Calculated properties

| Compound | System | Functional | Remark | Result |
|---|---|---|---|---|
| an As vacancy near the interface of Al2O3 on Ga-terminated GaAs(001) | 1.7 Å into the GaAs from interface 1, the upper cation-terminated (001) face of GaAs against Al2O3 | HISS | one site in one model; a metastable level in HSE06; the defect moves or rebonds away from this site; includes a wider rearrangement of the stack; a lower state of another sort isn't counted; the same calculation in HSE06 missed its lab check | E_t − E_v (+1/0), GaAs 1.10 eV |
| oxygen vacancy near the HfO₂/GaAs(110) interface | 0.8 Å into the amorphous HfO2 from interface 1, the upper (110) face of GaAs against HfO2, at a site bonded to 1 Ga + 2 Hf | TASK | one site in one model; the glass itself may hold the carrier; not converged with the cell's size; the same calculation in HSE06 missed its lab check | E_t − E_v (0/-2), GaAs 1.05 eV |